[r2SCAN+rVV10 shifted to the HSE06 gap] As₂Na₈Se (C2/m): refractive index at 589 nm for light polarized along b = 2.69, n(589 nm) at 5° from c = 2.81, refractive index at 589 nm for light polarized almost perpendicular to the bc plane = 2.94
[r2SCAN+rVV10 shifted to the HSE06 gap] CsCdPuS3 (Cmcm): index of refraction for a-polarized light (589 nm) = 2.26, refractive index at 589 nm for light polarized along b = 2.07, refractive index nc at 589 nm = 2.22
[r2SCAN+U shifted to the HSE06 gap] LaMnO₆Te (C2/c): n(589 nm) at 32° from c = 1.90, principal refractive index at 589 nm (34° from a) = 1.99, refractive index at 589 nm for light polarized along b = 2.05
[r2SCAN shifted to the HSE06 gap+SOC] Rb3SrPb2F9 (P-3m1): refractive index for 589 nm light polarised normal to the c axis = 1.59, refractive index nc at 589 nm = 1.60
[r2SCAN shifted to the HSE06 gap] Bi₂FO₅Ta (Pca2₁): index of refraction for a-polarized light (589 nm) = 2.33, refractive index at 589 nm for light polarized along b = 2.22, refractive index nc at 589 nm = 2.32
[r2SCAN+rVV10 shifted to the HSE06 gap] Cs2GeSe3 (C2/m): refractive index at 589 nm for light polarized along b = 2.08, principal refractive index at 589 nm (14° from a) = 2.22, n(589 nm) at 48° from c = 2.26
[r2SCAN+rVV10 shifted to the HSE06 gap] Ba₃Se₈V₂ (R3̄m): refractive index for 589 nm light polarised normal to the c axis = 3.38, refractive index nc at 589 nm = 3.70
[r2SCAN shifted to the HSE06 gap] DyO₁₆V₄Y₃ (C222): index of refraction for a-polarized light (589 nm) = 2.20, refractive index at 589 nm for light polarized along b = 2.01, refractive index nc at 589 nm = 2.01